First-principles data

At the r2SCAN+U level, Hf4 Mn1 O24 P6 (R-3) shows an effective density of valence states at 300 K of 5.6e+20 per cm³, a distance to the next valence band of its spin of 0.00 eV and a distance to the valence top of the other spin of 0.00 eV.